{"formula": "antifluorite K2O", "case": "-1.6% strain applied along the [111] axis", "xc": "PBE0@PBE", "calculated minimum vertical band gap [eV]": 4.575}
{"formula": "Ga2InAs2Sb", "sg": "#44", "xc": "DFT-r2SCAN", "remark": "doubtful: the gap is so narrow that the bands may be crossed or inverted", "calculated minimum vertical band gap [eV]": 0.022}
{"formula": "K2Te", "sg": "#225", "xc": "DFT-PBE", "calculated minimum vertical band gap [eV]": 2.174}
{"formula": "Na2S3", "sg": "#36", "case": "with the lattice vectors of Na2Se3", "xc": "PBE+D3", "calculated minimum vertical band gap [eV]": 0.993}